Calculations on TiCo2IrSi5 [P3m1] (-0.5% biaxial strain in the (0001) plane) with SevenNet-0 (machine-learned potential) yield an atomic volume of 14.1 Å3/atom.

Calculations on CBr3F3Si [C2/m] with rVV10 yield an atomic volume of 22.8 Å3/atom.

With DFT (LDA), we obtain for NbMnIn [P6₃/mmc] an atomic volume of 15.9 Å3/atom.

With LAK, we obtain for InAl₅SbAs₅ [P3m1] (4 GPa) an atomic volume of 24.3 Å3/atom.